LaYTe₆ (Amm2, #38) by r2SCAN+rVV10 -> real part of the dielectric constant at a wavelength of 633 nm -2.6, ε″(633 nm) 2.9